Relaxed structures from a DFT study of these cases:
- interstitial Ar in Ir (Fm-3m)
- a neutral Ir vacancy in Ir (Fm-3m)
- Ar trapped at a vacancy in Ir (Fm-3m)
- Ar migration by the interstitial mechanism in Ir (Fm-3m)

They can include metastable forms, forms that only their symmetry keeps from distorting, and reference structures, such as a clean host or a free molecule. Many lattices were held, and may come from another functional. Learned potentials proposed many of the starting structures, and made any amorphous part.

A supercell (1 Ar and 108 Ir atoms), relaxed in r2SCAN:
109
Lattice="0 -11.5584 0 -11.5584 0 0 0 0 -11.5584" pbc="T T T"
Ir -11.556 -11.557 -11.557
Ir -5.782 -5.782 -11.557
Ir -7.449 -9.89 -9.89
Ir -9.888 -7.45 -9.888
Ir -3.846 -9.634 -9.634
Ir -0.017 -9.631 -9.63
Ir -5.761 -7.708 -9.63
Ir -1.934 -7.705 -9.634
Ir -7.708 -5.762 -9.63
Ir -3.848 -5.773 -9.636
Ir -0.089 -5.691 -9.635
Ir -9.634 -3.846 -9.634
Ir -5.773 -3.848 -9.636
Ir -1.943 -3.837 -9.637
Ir -7.704 -1.934 -9.634
Ir -3.836 -1.944 -9.637
Ir -0.007 -1.932 -9.636
Ir -5.69 -0.09 -9.635
Ir -9.631 -0.018 -9.63
Ir -1.932 -0.007 -9.636
Ar -8.667 -8.671 -8.665
Ir -5.762 -9.631 -7.708
Ir -1.934 -9.634 -7.704
Ir -3.846 -7.705 -7.704
Ir -0.017 -7.708 -7.707
Ir -9.63 -5.763 -7.707
Ir -1.932 -5.774 -7.702
Ir -5.689 -5.69 -7.703
Ir -7.704 -3.846 -7.704
Ir -3.836 -3.837 -7.701
Ir -0.007 -3.848 -7.702
Ir -9.634 -1.934 -7.704
Ir -5.773 -1.932 -7.702
Ir -1.943 -1.944 -7.701
Ir -0.09 -0.091 -7.703
Ir -7.708 -0.018 -7.708
Ir -3.848 -0.007 -7.702
Ir -9.89 -9.891 -7.449
Ir -7.448 -7.447 -7.449
Ir -5.782 -11.557 -5.782
Ir -7.708 -9.631 -5.762
Ir -3.848 -9.636 -5.773
Ir -9.63 -7.708 -5.762
Ir -1.932 -7.703 -5.773
Ir -11.556 -5.782 -5.782
Ir -3.835 -5.771 -5.77
Ir -1.926 -3.854 -5.776
Ir -9.636 -3.848 -5.773
Ir -5.77 -3.835 -5.77
Ir -7.702 -1.932 -5.773
Ir -3.854 -1.926 -5.776
Ir -0.009 -1.945 -5.77
Ir -1.945 -0.01 -5.77
Ir -0.09 -9.636 -5.69
Ir -5.69 -7.703 -5.69
Ir -7.703 -5.689 -5.689
Ir -9.635 -0.091 -5.69
Ir -1.926 -5.777 -3.854
Ir -0.003 -3.854 -3.854
Ir -5.776 -1.926 -3.854
Ir -3.854 -0.004 -3.854
Ir -9.634 -9.634 -3.846
Ir -5.773 -9.636 -3.848
Ir -1.943 -9.638 -3.836
Ir -7.704 -7.705 -3.846
Ir -3.836 -7.701 -3.837
Ir -0.007 -7.703 -3.848
Ir -9.636 -5.773 -3.848
Ir -5.77 -5.771 -3.835
Ir -7.701 -3.837 -3.836
Ir -3.848 -3.848 -3.848
Ir -9.637 -1.944 -3.836
Ir -1.931 -1.932 -3.848
Ir -7.703 -0.007 -3.848
Ir -0.009 -0.009 -3.835
Ir -7.704 -9.634 -1.934
Ir -3.837 -9.638 -1.943
Ir -0.006 -9.636 -1.932
Ir -9.634 -7.705 -1.934
Ir -5.773 -7.703 -1.932
Ir -1.943 -7.701 -1.943
Ir -7.703 -5.774 -1.932
Ir -3.854 -5.776 -1.926
Ir -0.009 -5.771 -1.944
Ir -5.776 -3.854 -1.926
Ir -9.637 -3.837 -1.943
Ir -1.931 -3.848 -1.931
Ir -7.701 -1.943 -1.943
Ir -3.848 -1.932 -1.932
Ir -0.004 -1.926 -1.926
Ir -9.636 -0.007 -1.932
Ir -5.771 -0.009 -1.944
Ir -1.926 -0.004 -1.926
Ir -5.69 -9.635 -0.09
Ir -0.089 -7.703 -0.089
Ir -9.635 -5.691 -0.089
Ir -7.703 -0.09 -0.09
Ir -9.63 -9.631 -0.018
Ir -1.932 -9.636 -0.007
Ir -7.708 -7.708 -0.018
Ir -3.848 -7.703 -0.007
Ir -1.944 -5.771 -0.009
Ir -3.854 -3.854 -0.004
Ir -7.702 -3.848 -0.007
Ir -0.009 -3.836 -0.009
Ir -9.636 -1.932 -0.006
Ir -5.771 -1.945 -0.009
Ir -1.926 -1.926 -0.004
Ir -3.835 -0.009 -0.009

A supercell (1 Ar and 107 Ir atoms), relaxed in r2SCAN:
108
Lattice="0 -11.5584 0 -11.5584 0 0 0 0 -11.5584" pbc="T T T"
Ar -0.011 -0.006 -11.555
Ir -7.697 -9.629 -9.629
Ir -3.862 -9.629 -9.629
Ir 0 -9.581 -9.581
Ir -9.628 -7.698 -9.629
Ir -5.779 -7.703 -9.629
Ir -1.93 -7.698 -9.629
Ir -7.701 -5.78 -9.629
Ir -3.857 -5.78 -9.629
Ir 0 -5.78 -9.633
Ir -9.628 -3.863 -9.629
Ir -5.779 -3.858 -9.629
Ir -1.93 -3.863 -9.629
Ir 0 -1.98 -9.58
Ir -7.697 -1.931 -9.629
Ir -3.862 -1.931 -9.629
Ir -9.581 -0.001 -9.581
Ir -5.779 -0.001 -9.633
Ir -1.979 -0.001 -9.58
Ir -9.628 -9.629 -7.697
Ir -5.779 -9.63 -7.702
Ir -1.93 -9.629 -7.697
Ir -7.704 -7.706 -7.705
Ir -3.854 -7.705 -7.705
Ir 0 -7.699 -7.698
Ir -9.629 -5.78 -7.702
Ir -5.779 -5.78 -7.703
Ir -1.93 -5.78 -7.702
Ir -7.704 -3.855 -7.705
Ir -3.854 -3.855 -7.705
Ir 0 -3.862 -7.698
Ir -9.628 -1.931 -7.697
Ir -5.779 -1.931 -7.702
Ir -1.93 -1.931 -7.697
Ir -7.698 -0.001 -7.698
Ir -3.861 -0.001 -7.698
Ir 0 -0.001 -7.734
Ir -7.701 -9.63 -5.78
Ir -3.857 -9.63 -5.78
Ir 0 -9.634 -5.78
Ir -9.629 -7.702 -5.78
Ir -5.779 -7.703 -5.78
Ir -1.93 -7.702 -5.78
Ir -7.702 -5.78 -5.78
Ir -3.856 -5.78 -5.78
Ir 0 -5.78 -5.78
Ir -9.628 -3.858 -5.78
Ir -5.779 -3.857 -5.78
Ir -1.93 -3.858 -5.78
Ir -7.701 -1.931 -5.78
Ir -3.857 -1.931 -5.78
Ir 0 -1.927 -5.78
Ir -9.633 -0.001 -5.78
Ir -5.779 -0.001 -5.78
Ir -1.926 -0.001 -5.78
Ir -9.628 -9.629 -3.862
Ir -5.779 -9.63 -3.857
Ir -1.93 -9.629 -3.862
Ir -7.704 -7.706 -3.854
Ir -3.854 -7.705 -3.854
Ir 0 -7.699 -3.861
Ir -9.628 -5.78 -3.857
Ir -5.779 -5.78 -3.857
Ir -1.93 -5.78 -3.857
Ir -7.704 -3.855 -3.854
Ir -3.854 -3.855 -3.855
Ir 0 -3.862 -3.861
Ir -9.628 -1.931 -3.862
Ir -5.779 -1.931 -3.857
Ir -1.93 -1.931 -3.862
Ir -7.698 -0.001 -3.861
Ir -3.861 -0.001 -3.861
Ir 0 -0.001 -3.825
Ir 0 -9.582 -1.978
Ir 0 -1.979 -1.979
Ir -9.582 -0.001 -1.977
Ir -1.978 -0.001 -1.979
Ir -7.697 -9.629 -1.931
Ir -3.862 -9.629 -1.931
Ir -9.628 -7.698 -1.931
Ir -5.779 -7.702 -1.93
Ir -1.93 -7.698 -1.931
Ir -7.701 -5.78 -1.93
Ir -3.857 -5.78 -1.93
Ir 0 -5.78 -1.926
Ir -9.628 -3.863 -1.931
Ir -5.779 -3.858 -1.93
Ir -1.93 -3.863 -1.931
Ir -7.697 -1.931 -1.931
Ir -3.862 -1.931 -1.931
Ir -5.779 -0.001 -1.926
Ir -9.581 -9.582 -0.001
Ir -5.779 -9.634 -0.001
Ir -1.979 -9.581 -0.001
Ir -7.698 -7.699 -0.001
Ir -3.861 -7.699 -0.001
Ir 0 -7.735 0
Ir -9.633 -5.78 -0.001
Ir -5.779 -5.78 0
Ir -1.926 -5.78 -0.001
Ir -7.698 -3.862 -0.001
Ir -3.861 -3.862 0
Ir 0 -3.826 -0.001
Ir -9.581 -1.978 -0.001
Ir -1.979 -1.98 -0.001
Ir -5.779 -1.927 -0.001
Ir -7.734 -0.001 -0.001
Ir -3.825 -0.001 -0.001
